Simulation summary

Calculations on Ga2NAs in R3m with WC (remark: doubtful) yield a mean density of states in a window of roughly ±0.4 eV centred on EF of 0.121 states/eV per atom.
Calculations on VMnIr2 in P4/mmm with r²SCAN (remark: doubtful) yield a mean density of states in a window of roughly ±0.4 eV centred on EF of 0.813 states/eV per atom, a near-EF spin polarization of -36.56 % and a maximum local spin moment of 3.213 μB.
Calculations on TaSnSe2 in P63/mmc with HSE06 (remark: doubtful) yield a mean density of states in a window of roughly ±0.4 eV centred on EF of 0.336 states/eV per atom.
Calculations on ZrAu2Al in Fm-3m with r2SCAN+rVV10 yield a mean density of states in a window of roughly ±0.4 eV centred on EF of 0.312 states/eV per atom.
With r²SCAN, we obtain for a neutral N vacancy in Ba2La4As3N2 in I4/mmm (33-atom simulation cell) a mean density of states in a window of roughly ±0.4 eV centred on EF of 0.392 states/eV per atom.
With PBEsol, we obtain for CSi7 in P-4m2 a mean density of states in a window of roughly ±0.4 eV centred on EF of 0.089 states/eV per atom.
Calculations on Nb substituting for Ta in TaW6Mo in P4/mmm (1 in 4) with HSE06 yield a mean density of states in a window of roughly ±0.4 eV centred on EF of 0.307 states/eV per atom.
With rMS-RPBEl, we obtain for substitutional In on the Al site in YPt4Ga2Al in R-3m (1/4 substitution) a mean density of states in a window of roughly ±0.4 eV centred on EF of 0.285 states/eV per atom.
With r²SCAN, we obtain for substitutional Ag on the Pd site (next to 2 Fe, 2 Mn, 6 Ni and 2 Pd) in MnFePd2Ni4 in Pmm2 (1/8 substitution) a mean density of states in a window of roughly ±0.4 eV centred on EF of 0.544 states/eV per atom, a near-EF spin polarization of -49.42 %, a total spin magnetic moment of the cell of 41.82 μB and a maximum local spin moment of 3.798 μB.
With HSE06, we obtain for K2AuBr4 in P4/mmm a mean density of states in a window of roughly ±0.4 eV centred on EF of 0.300 states/eV per atom.
With r2SCAN+rVV10, we obtain for a neutral F interstitial in TiMo3Te8 in Pmm2 (24-atom cell) a mean density of states in a window of roughly ±0.4 eV centred on EF of 0.310 states/eV per atom.
With r2SCAN+SOC, we obtain for a neutral Al vacancy (next to 5 Ag and 7 Al) in Ag3Al5 in P2/m (32-atom simulation cell) a mean density of states in a window of roughly ±0.4 eV centred on EF of 0.315 states/eV per atom.
With HSE06, we obtain for a neutral Zn vacancy (site 4 of 4) in Rh2PdZn9 in P4/mmm (48-atom cell) a mean density of states in a window of roughly ±0.4 eV centred on EF of 0.325 states/eV per atom.
Calculations on Ga2SbS4 in I4/m with PBEsol (remark: doubtful: the average over energy may be far from the value at the Fermi level itself, and can even change the other way) yield a mean density of states in a window of roughly ±0.4 eV centred on EF of 0.357 states/eV per atom.
With PBEsol, we obtain for substitutional Au on the Pt site (site 2 of 2) in VWPt6 in P-6m2 (1/18 substitution) a mean density of states in a window of roughly ±0.4 eV centred on EF of 0.814 states/eV per atom.
Calculations on Cr6N2AsP in I-42m with PBEsol (remark: doubtful) yield a mean density of states in a window of roughly ±0.4 eV centred on EF of 0.826 states/eV per atom, a near-EF spin polarization of 8.46 %, a G_VRH of 130.8 GPa, a polycrystalline Young's modulus (Hill) of 330.1 GPa, a largest normal-mode wavenumber at the simulation cell's Brillouin-zone center of 683.1 cm⁻¹ and a maximum local spin moment of 1.117 μB.